Simulation summary

Compound; Symmetry; System; Method; Remark; Lowest optical phonon at the zone centre (negative if imaginary) [cm⁻¹]
HfSSe; P3m1; applied [0001]–[1-100] shear of +4.5%; r²SCAN+rVV10; -; 114.4
LuPO4; I4_1/amd; in the unit cell of LaPO4; PBE; doubtful; 65.08
Ta2NbPO10; Amm2; -; PET-MAD-S 1.6 (machine-learned potential); -; -360.1
InGa4AlP6 (indium gallium aluminum phosphide); P3m1; -; PET-MAD-S 1.6 (machine-learned potential); -; 42.90